First-principles data

* adsorbed BN(CH3)2 on Mo(111): rev-vdW-DF2 q_ads (Bader) -0.64 e, adsorbate-induced work function change, one adsorbate per 1.2 nm² -0.51 eV, highest unscaled harmonic adsorbate frequency ω_max 3014 1/cm
* Rh(CH3C(O)CHC(CH2)O)(C2H4)2/Rh(111): rev-vdW-DF2 q_ads (Bader) -0.37 e, adsorbate-induced work function change, one adsorbate per 1.57 nm² -0.91 eV, highest unscaled harmonic adsorbate frequency ω_max 3115 1/cm
* SiMe4 adsorbed on bare NiAl(110), coverage 1.08 per nm², intact: r2SCAN+rVV10 adsorbate net charge from Bader analysis -0.05 e, work function change upon adsorption -0.14 eV
* SiMe3(NEt2) adsorbed on amorphous HfO2 with 6.7 OH per nm², coverage 0.84 per nm², intact: r2SCAN+rVV10 (remark: one small patch, and a learned potential made the glass) adsorbate net charge from Bader analysis 0.05 e, adsorption-induced vacuum level shift -0.42 eV
* Mo((CH3)3CNH2)((CH3)3CN)(NH2) adsorbed on Mo/N-terminated β-Mo2N(001): rev-vdW-DF2 q_ads (Bader) -0.39 e, adsorbate-induced work function change, one adsorbate per 1.62 nm² -1.24 eV, highest unscaled harmonic adsorbate frequency ω_max 3410 1/cm
* HF adsorbed on Cu(100), with half a layer of Cl in fourfold hollows (c(2×2)), coverage 0.99 per nm², intact: r2SCAN+rVV10 adsorbate net charge from Bader analysis -0.03 e, work function change upon adsorption 0.34 eV
* SiF3(ads) on NiSi(111) with Ni/Si termination: rev-vdW-DF2 q_ads (Bader) -0.30 e, adsorbate-induced work function change, one adsorbate per 1.16 nm² 0.48 eV, highest unscaled harmonic adsorbate frequency ω_max 900 1/cm
* hydroxylated α-Al2O3(0001) (15.3 bridging OH per nm²) with adsorbed CH3, coverage 0.73 per nm², intact: r2SCAN+rVV10 adsorbate net charge from Bader analysis 0.00 e, adsorption-induced vacuum level shift 0.01 eV, magnitude of the net Hirshfeld spin moment on the adsorbate 0.95 μ_B
* CH3NCNCH3 on CoSi2(111) with Si termination and an Cl precoverage of 5.4 per nm², 1.12 nm² cell: rev-vdW-DF2 (remark: the surface itself rearranges; the layer has a lower arrangement that the search missed) q_ads (Bader) -1.15 e, adsorption-induced work function change -0.44 eV, highest unscaled harmonic adsorbate frequency ω_max 3044 1/cm
* CHCHO adsorbed on Pt(111): rev-vdW-DF2 q_ads (Bader) -0.23 e, adsorbate-induced work function change, one adsorbate per 1.29 nm² -0.52 eV, highest unscaled harmonic adsorbate frequency ω_max 2995 1/cm
* ethyl thiol on an unpassivated tantalum (110) surface, coverage 0.81 per nm², intact: r2SCAN+rVV10 (remark: at best metastable, as a reacted form is lower in r2SCAN+rVV10) adsorbate net charge from Bader analysis -0.34 e, work function change upon adsorption -0.86 eV
* phenol adsorbed on Ru(0001), with a quarter layer of O in hcp hollows (2×2), coverage 0.99 per nm², intact: r2SCAN+rVV10 adsorbate net charge from Bader analysis -0.07 e, work function change upon adsorption -0.99 eV